First-principles data

rhombohedral LaPd2In (space group R-3m, #166) by HISS -> density of states within about 0.2 eV of the Fermi energy 0.426 states/eV per atom, mean Fermi velocity ⟨vF⟩ 6.901 10⁵ m/s, modulus of rigidity (Hill average) 32.21 GPa, isotropic Young's modulus in the Voigt–Reuss–Hill (VRH) scheme 85.27 GPa, single-crystal elastic constant C11 145.2 GPa, single-crystal elastic constant C12 70.85 GPa
CsIrSe2 (space group P63/mmc), on the lattice of CsIrS2 by r2SCAN meta-GGA -> frequency of the lowest Γ-point optical mode (negative values denote imaginary frequencies) 42.43 cm^-1, mean electronic dielectric constant ε∞ 9.457, mean long-wavelength refractive index 3.075
orthorhombic W3S8O (space group Cmmm, #65), under 4 GPa by GFN1-xTB (tight binding) -> density of states within about 0.4 eV of the Fermi energy 0.435 states/eV per atom
CuSnSbTe (space group R3m) by PET-MAD-S 1.6 (machine-learned potential) -> formation energy from the elements -0.08 eV/atom
trigonal PbGe2Si5 (space group P3m1, #156) by PET-OMat-S (machine-learned potential) -> incompressibility 63 GPa
tetragonal TaPd (space group P4/mmm, #123) by PET-OMAD-S (machine-learned potential) -> incompressibility 194 GPa
triclinic Hf2NbV5S12 (space group P1, #1), (001)-plane biaxial strain: +3.6%, cell clamped out of plane by HSE06 hybrid DFT -> computed Eg 1.31 eV
orthorhombic LaPd2Al (space group Pmmn, #59) by PET-OMat-S (machine-learned potential) (remark: without LO-TO splitting) -> highest phonon wavenumber at q = 0 (without LO–TO splitting) 288 cm^-1